r2SCAN+rVV10 run on hexagonal carbon (C) (#194), graphite-like structure, under pure shear stress on (0001) along [1-100] (remark: this method missed its lab check; so low a stress is rough, and there may be a later peak; the crystal gives way abruptly) finished: τ_ideal (true shear stress, first peak) = 0.26 GPa